According to r²SCAN, CaCu3PdZn2 (Fmm2) has a mean distance from Pd to its 11 nearest neighbours of 2.748 Å.
According to r²SCAN, MgAgPdAl2 (P-1, triclinic) has a mean distance from Pd to its 11 nearest neighbours of 2.827 Å.